First-principles data

- amorphous carbon hydrogenated to 36 at.% H (model composition C96H54), reaction C=C + HCl → C(Cl)-CH of one molecule with one C=C bond, at one 1.37 Å bond picked for a low product, with the attacked C bonded to 1 H and 2 C, and the double bond's other C to 3 C at angles of 108° and 127° to the bond, at the transition state: r2SCAN+rVV10 (remark: the glass is a bond-switching model; the highest of 2 saddles) Bader charge of the attacked C 0.05 e, Bader charge of the double bond's other C -0.16 e, Bader charge of the molecule's Cl -0.58 e, Bader charge of the transferred H 0.20 e